Q: What does r²SCAN give for a (112̄0) slab of BaPdNiZn [R3m] (d_slab = 8.6 Å)?
A: The D(E) averaged from about 0.2 eV below to about 0.2 eV above EF is 0.534 states/eV per atom.

Task: estimate the GGA-PBEsol result for a thin film exposing the (110) face of ordered Hf₀.₅Zr₀.₅Ag (ca. 7 Å thick, outermost zirconium exchanged for lutetium).
Answer: D(E) averaged from about 0.2 eV below to about 0.2 eV above EF 0.848 states/eV per atom

Q: What does r²SCAN give for a (110) slab of TiTaWAl [F4̄3m] (d_slab = 9.0 Å)?
A: The D(E) averaged from about 0.2 eV below to about 0.2 eV above EF is 0.537 states/eV per atom.

Q: What does r²SCAN give for a (001) film of LaIrGe (about 10 Å thick (on the ordered crystal's own axes))?
A: The D(E) averaged from about 0.2 eV below to about 0.2 eV above EF is 0.601 states/eV per atom.

Task: estimate the r²SCAN result for a (010) slab of Ca₃Zn₂Ge₄ [C2/m] (d_slab = 8.4 Å).
Answer: D(E) averaged from about 0.2 eV below to about 0.2 eV above EF 0.320 states/eV per atom

Q: What does r²SCAN give for a (100) film of BaZn2Sb2 (about 13 Å thick (on the ordered crystal's own axes), with Cd for the outermost Zn)?
A: The D(E) averaged from about 0.2 eV below to about 0.2 eV above EF is 0.420 states/eV per atom.

Task: estimate the r²SCAN+SOC result for a (112̄0) slab of VMoC [P3m1] (d_slab = 7.4 Å).
Answer: D(E) averaged from about 0.2 eV below to about 0.2 eV above EF 0.823 states/eV per atom

Q: What does GGA-PBEsol give for a (100) slab of Au₁₃Cu₂ [P1̄] (d_slab = 9.9 Å)?
A: The D(E) averaged from about 0.2 eV below to about 0.2 eV above EF is 0.324 states/eV per atom.